Q: What does DFT-r2SCAN give for MgBe4CdTe6 in P3?
A: The total (electronic + ionic) dielectric constant is 8.7.

Q: What does DFT-PBEsol give for SrLiSF in P4/nmm?
A: The total (electronic + ionic) dielectric constant is 10.6.

Task: estimate the DFT-PBEsol result for BeZnS2 in Pmc21.
Answer: total (electronic + ionic) dielectric constant 8.2

Task: estimate the r²SCAN+D4 result for Zn3PI3 in Pm (-3.6% uniaxial strain along [100]).
Answer: total (electronic + ionic) dielectric constant 8.8

Task: estimate the DFT-PBEsol result for Na$_2$AgBr$_3$ in Immm.
Answer: total (electronic + ionic) dielectric constant 9.4

Task: estimate the DFT-PBEsol result for Be2SSe in I-42d (at 8 GPa).
Answer: total (electronic + ionic) dielectric constant 7.3

Q: What does DFT-r2SCAN give for barium aluminum niobate in Fm-3m (-2.4% axial strain in the [111] direction)?
A: The total (electronic + ionic) dielectric constant is 25.3.

Q: What does r²SCAN+D3(BJ)-ATM give for CsNaLiF$_3$ in I4mm?
A: The total (electronic + ionic) dielectric constant is 16.7.

Q: What does DFT-PBEsol give for K$_2$PdH$_6$ in Fm-3m?
A: The total (electronic + ionic) dielectric constant is 6.0.

Task: estimate the DFT-r2SCAN result for Sr$_4$ZrPb$_3$O$_{12}$ in P-1.
Answer: total (electronic + ionic) dielectric constant 23.0

Q: What does SG4 give for magnesium monosulfide in R3m?
A: The total (electronic + ionic) dielectric constant is 6.7.
Measurements on MgS (rock salt, Fm-3m) find a static permittivity of 11.

Task: estimate the DFT-r2SCAN result for ZnS in P63mc (at 5 GPa).
Answer: total (electronic + ionic) dielectric constant 7.9
Experiment gives ZnS (phase not stated) at ambient pressure a static permittivity of 8.3 (300 K).

Task: estimate the DFT-r2SCAN result for barium fluorotitanate in R-3m.
Answer: total (electronic + ionic) dielectric constant 10.5

Q: What does DFT-PBEsol give for MgCd$_2$S$_3$ in P3m1?
A: The total (electronic + ionic) dielectric constant is 8.5.

Task: estimate the DFT-r2SCAN result for Li$_2$ZnBr$_3$Cl in Cm.
Answer: total (electronic + ionic) dielectric constant 4.9

Q: What does DFT-r2SCAN give for AlB$_4$N$_5$ in I-4m2 ((001) plane strained biaxially by -1.5%)?
A: The total (electronic + ionic) dielectric constant is 8.4.

Q: What does DFT-PBEsol give for calcium silicon nitride in I-42d?
A: The total (electronic + ionic) dielectric constant is 15.0.

Q: What does DFT-PBEsol give for YTaN$_2$O in Pmc2$_1$?
A: The total (electronic + ionic) dielectric constant is 42.9.

Q: What does DFT-PBEsol give for SrCu2SiS4 in I-42m?
A: The total (electronic + ionic) dielectric constant is 11.0.

Q: What does DFT-PBEsol give for MgCdZnO$_3$ in P-3m1 (-1% axial strain in the [0001] direction) (remark: doubtful)?
A: The total (electronic + ionic) dielectric constant is 18.7.

Task: estimate the DFT-r2SCAN result for FrCs3Cl4 in Cmmm.
Answer: total (electronic + ionic) dielectric constant 5.5

Task: estimate the DFT-PBEsol result for K$_2$TlAsBr$_6$ in R3.
Answer: total (electronic + ionic) dielectric constant 19.9

Q: What does DFT-PBEsol give for CaMg$_2$Se$_3$ in Immm?
A: The total (electronic + ionic) dielectric constant is 18.4.

Task: estimate the DFT-PBEsol result for KInC$_2$O$_6$ in R-3 ((0001) plane strained biaxially by +0.8%).
Answer: total (electronic + ionic) dielectric constant 7.3

Task: estimate the DFT-PBEsol result for K$_2$CaI$_3$Br in Cm.
Answer: total (electronic + ionic) dielectric constant 8.6

Q: What does DFT-PBEsol give for ordered Cd$_{0.6}$Mg$_{0.4}$Se$_{0.2}$Te$_{0.8}$ in I-4m2 (remark: doubtful)?
A: The total (electronic + ionic) dielectric constant is 10.1.

Q: What does DFT-PBEsol give for La$_3$YS$_6$ in P3m1 ((11-20) plane strained biaxially by -1%)?
A: The total (electronic + ionic) dielectric constant is 19.3.

Q: What does DFT-PBEsol give for barium metatantalate in P-31m?
A: The total (electronic + ionic) dielectric constant is 16.6.
Experiment gives BaTa2O6 (phase not stated) a static permittivity of 22 (film, sputtered).

Q: What does N12 give for K$_6$OTe$_2$ in Fm-3m (remark: doubtful)?
A: The total (electronic + ionic) dielectric constant is 10.7.

Q: What does DFT-r2SCAN give for CdHgC4N4Se4 in I-4?
A: The total (electronic + ionic) dielectric constant is 6.0.

Task: estimate the DFT-r2SCAN result for ordered In$_{0.4}$Sc$_{0.2}$Al$_{0.4}$N in R3m.
Answer: total (electronic + ionic) dielectric constant 10.7

Q: What does DFT-PBEsol give for SrZrO$_2$S in P4mm?
A: The total (electronic + ionic) dielectric constant is 14.9.